trigonal GeSi11 [P31m]
functional: DFT-HSE06
theoretical smallest direct gap: 1.425 eV

tetragonal MgSc2Fe intermetallic [P4/mmm], ε_biax = +1% in the (001) plane
functional: DFT-r2SCAN
volume: 19.5 Å³ per atom

SnGe2SiO8 [Cmmm], +1.6% uniaxial strain along [010], other dimensions held
functional: mBJ
hole mass (harmonic mean over directions): 1.832 m_e

NaCl3 [R-3m], -0.5% uniaxial strain along [1-100]
functional: DSH
theoretical smallest direct gap: 5.537 eV

cubic rhenium iron rhodium germanide (ReFeRhGe) [F-43m]
functional: mBEEF
remark: doubtful
formation energy: 0.16 eV per atom

trigonal In2AlN2As [P3m1]
functional: PET-OMAD-S (machine-learned potential)
remark: without LO-TO splitting
highest zone-center phonon: 710 cm⁻¹

Nb4ZnC2As [P-6m2]
functional: MS-B86bl
density of states within about 0.2 eV of the Fermi level: 0.353 states/eV per atom

Fe6Ga2Al [C2/m]
functional: DFT-PBEsol
magnetic moment: 1.47 μB per atom

Sb2Al2NAs3 [P-4m2]
functional: TM
formation energy: 0.16 eV per atom

monoclinic C5FeO5 [C2/c], at 1 GPa
functional: rVV10
remark: doubtful
hole mass (harmonic mean over directions): 5.385 m_e

NpAsS [P4/nmm], +0.5% biaxial strain in the (001) plane
functional: HISS
largest spin moment on one atom: 3.557 μB

tetragonal MnFe8Co3Pd4 intermetallic [P4mm]
functional: HSEsol
density of states within about 0.4 eV of the Fermi level: 0.312 states/eV per atom
spin polarisation near the Fermi level: -41.85 %
largest spin moment on one atom: 3.437 μB